- Fr1 H1 Po1 [Amm2]: r2SCAN+rVV10 daylight through a 10 nm film 80 %
- CuHTe [P-1]: r2SCAN+rVV10 daylight through a 10 nm film 71 %
- K1 Se6 Zr2 [Immm]: r2SCAN+rVV10 daylight through a 10 nm film 54 %
- Cl1 F5 Na1 [Cmcm]: r2SCAN daylight through a 10 nm film 88 %
- Sn1 Te1 Y1 [P4/nmm]: r2SCAN+rVV10 daylight through a 10 nm film 52 %
- Ba2 Ga4 Pt5 [Fmmm]: r2SCAN daylight through a 10 nm film 38 %
- thulium tritelluride [Cmcm]: r2SCAN+rVV10 daylight through a 10 nm film 56 %
- BaAu2Ga2Sn [P-3m1]: r2SCAN daylight through a 10 nm film 23 %
- Na2ZrSnSe4 [P2/m]: r2SCAN+rVV10 daylight through a 10 nm film 62 %
- Ca2 Ga4 Pt5 [Fmmm]: r2SCAN daylight through a 10 nm film 31 %
- Cu1 P2 Sr1 [Fmm2]: r2SCAN daylight through a 10 nm film 54 %